Computed values

ordered W0.5Mo0.5Si2(100) slab [C2/m], 15.6 Å film by DFT (PBE) (remark: doubtful: it includes the strain energy of another functional's geometry) → surface energy 2.4 J m-2
CrB-type YGe(010) slab, 10.8 Å film by PW91 (remark: doubtful: it includes the strain energy of another functional's geometry) → surface energy 0.9 J m-2